Calculated properties

Calculations on N_{P} (site 3 of 3) in Al2In3P3Sb2 (Cm) (1 out of 9) with hybrid DFT (HSE06) yield a theoretical largest energy gap near the Fermi level of 0.604 eV and a theoretical energy gap between occupied and unoccupied states of 0.604 eV.
With DFT (r2SCAN), we obtain for NaSrCuF6 (P312) a maximum local spin moment of 1.242 Bohr magnetons.
Calculations on copper indium selenide (CuInSe2) (I-42m) with DFT (PBEsol) yield a formation energy of -0.32 eV atom⁻¹. As measured, CuInSe2 (I-42d) has a formation enthalpy of -200 kJ/mol.
With hybrid DFT (HSE06), we obtain for Se substituting for O in scheelite-type BaWO4 (I41/a) (12.5% Se) a theoretical largest energy gap near the Fermi level of 4.273 eV and a theoretical energy gap between occupied and unoccupied states of 4.273 eV.